Computed values

[r2SCAN meta-GGA] Hf5Ru3 (P4/mmm), Ir substituting for Ru (site 1 of 2), 1 in 12: unit-cell parameter a = 3.242 angstrom, unit-cell edge length c = 13.71 angstrom, mean distance between the dopant and its 8 nearest neighbours = 2.814 angstrom, atomic volume change ΔΩ/Ω0 = 0.103 %
[DFT (PBEsol)] Ba2HfS6Ti (P4mm, #99): unit-cell parameter a = 6.841 angstrom, unit-cell edge length c = 4.924 angstrom, crystallographic density Dx = 4.997 g cm⁻³, mean nearest-neighbour (NN) spacing = 2.567 angstrom, average distance between Ti and its 6 nearest neighbours = 2.406 angstrom